Simulation summary

compound	symmetry	method	result
Sr2FeSnO6 (strontium iron tin oxide)	Fm-3m, cubic	r2SCAN+U	mean Bader basin volume (Sr) 15.9 Å³; mean Bader basin volume (Fe) 6.7 Å³; mean Bader basin volume (Sn) 9.2 Å³; mean Bader basin volume (O) 12.8 Å³
FrEuBi intermetallic	P4/nmm, tetragonal	r2SCAN+rVV10	mean Bader basin volume (Fr) 51.4 Å³; mean Bader basin volume (Eu) 26.6 Å³; mean Bader basin volume (Bi) 65.5 Å³